| Compound | System | Method | Remark | Result |
|---|---|---|---|---|
| amorphous Al2O3 bearing 7.2 fluorine atoms per square nanometer | Ga atom (bonded to 3 C, and to O of the surface) of intact adsorbed GaMe3, adsorbate coverage of 0.90 per nm² | HSE06 ΔSCF on r2SCAN+rVV10 geometries | its lab check passed, but had no case like this; one small patch, and a learned potential made the glass; the surface is metastable, as it has a lower form; its calibration, in a metal, may not carry over; at best metastable, as a reacted form is lower; a bond of the surface opens | Ga 2p3/2 core-level binding energy (CLBE, from the surface's pre-adsorption vacuum level, aligned to one measured peak) 1124.12 eV |
| 5-cation-layer free-standing R3 HfO2(111) slab | indexed on a 5.1 × 5.1 × 5.1 Å cell, at +1.5% biaxial strain, bare, faces named by its polarization as cut | r2SCAN+rVV10 | not checked against measurements; the film left that phase as it relaxed, and what it became depends on the search | mean cation–anion bond length in cation layer 1 (numbered from the positively polarized face) 2.111 angstrom; mean cation–anion bond length in cation layer 2 (numbered from the positively polarized face) 2.125 angstrom; mean cation–anion bond length in cation layer 3 (numbered from the positively polarized face) 2.127 angstrom; mean cation–anion bond length in cation layer 4 (numbered from the positively polarized face) 2.128 angstrom; mean cation–anion bond length in cation layer 5 (numbered from the positively polarized face) 2.112 angstrom |
| gas-phase dissociative ionization e⁻ + NbO(OMe)3 → NbO(OMe)2 + OCH3⁺ (rearranged) + 2 e⁻ | - | B2GP-PLYP-D3(BJ)//ωB97X-D3(BJ) | not checked against measurements | thermochemical threshold Eth(0 K) 11.87 eV |
| orthorhombic GeSe | Ni_i center | DFT-HSE06 | a lower state may be missing; less sure for a partly filled d or f shell; a charge may not be stable; this method missed its lab check | (2+/+) level relative to the valence band maximum 0.29 eV; (2+/+) level's depth below the conduction band minimum 1.06 eV |
| amorphous In-Ga oxide (In:Ga = 3:1) | O atom (bonded to 1 In and 2 Ga; to 2 In and 2 Ga without the defect; 2.98 Å from the defect) at interstitial H (charge -1; as a hydroxyl; nearest metals In at 2.7 Å, In at 2.7 Å, In at 2.7 Å, Ga at 2.8 Å and In at 3.2 Å) | DFT-r2SCAN | not checked against measurements; a learned potential made the glass; metals trap two of the electrons, and in HSE06 such forms are almost never as stable as charge +1; includes a lasting rearrangement of the glass; without the cell's charged background, about 0.2 eV higher per unit of positive charge; with the core hole its sign may differ | initial-state chemical shift of the O 1s binding energy from its mean in the defect-free film 0.40 eV; initial-state chemical shift of the O 1s XPS binding energy from the same atom's defect-free value -0.06 eV |
| bare W(110) | reaction Hf(NMe2)4 → C8H23HfN4* + H* (by C-H scission; Hf(NMe2)4 = tetrakis(dimethylamido)hafnium) at a full inhibitor layer of acetic acid (bound by AcOH → C2H3O2* + ½ H2; 7.4 per nm²), 1.48 nm² cell, gas at 10 Pa | transition-state theory on optB88-vdW//r2SCAN+rVV10 | not checked against measurements; the inhibitors move aside, over an unknown barrier; with estimated vibrations | Arrhenius activation energy at 250 °C, relative to the adsorbed state 2.67 eV; decadic logarithm of the rate coefficient in s⁻¹ for reaction out of the adsorbed state at 250 °C -17.2; log10 of the reverse rate constant in s⁻¹ at 250 °C 1.1; log10 of the reaction probability at 250 °C -29.9 |
| α-MoSi2 | - | RPBE + Boltzmann transport with electron-phonon scattering | the same calculation in r2SCAN missed its lab check | a-axis phonon-limited resistivity at 295 K 20.1 μΩ cm; phonon-limited electrical resistivity along c at 295 K 13.4 μΩ cm; 295 K lattice-scattering resistivity ρph (harmonic mean over the three principal axes) 17.2 μΩ cm; phonon-limited electron mean free path at 295 K, calculated as ρλ divided by the phonon-limited resistivity 31.7 nm |
| bare Cu(111) | ordered monolayer of the alcohol C18H38O (R-OH → RO* + ½ H2, R = octadecyl) | r2SCAN+rVV10 on rev-vdW-DF2 geometries | not checked against measurements; a small difference, which magnifies errors | grafting energy per additional molecule between grafting densities of 3.64 and 4.55 nm⁻² (negative = favourable) -1.9 eV; grafting energy per additional molecule between grafting densities of 4.55 and 5.21 nm⁻² (negative = favourable) -1.0 eV |